First-principles data

Q: What does DFT-r2SCAN give for C replacing As at the Ga-core Frank partial of vacancy type in GaAs [F-43m, #216] (b = 1/3⟨111⟩, ξ = ⟨110⟩, SF plane (111), best core geometry from the search, supercell length 16.0 Å per defect along the line) (remark: not checked against measurements; includes the potential of a charged line, which depends on the cell)?
A: The ε(+1/-1) − E_VBM,bulk at the core is 0.23 eV.

Task: estimate the r2SCAN + T-matrix and Boltzmann transport result for Si on O's site in β-Ga2O3 [C2/m] (threefold (two tetrahedral Ga neighbors) O site, neutral, Si relaxed off the site, averaged over directions) (remark: this method missed its lab check).
Answer: lattice heat conductivity for 1 × 10¹⁷ defects per cubic centimetre at 300 K 18.7 W/(m K), κ_lat(300 K) at a defect concentration of 1×10¹⁸ cm⁻³ 18.7 W/(m K), κph (T = 300 K, n_def = 1 × 10¹⁹ cm⁻³) 18.1 W/(m K), κph (T = 300 K, N_def = 1 × 10²⁰ cm⁻³) 14.6 W/(m K) and phononic thermal conductivity at 300 K with 1 × 10²¹ defects per cubic centimetre 8.14 W/(m K)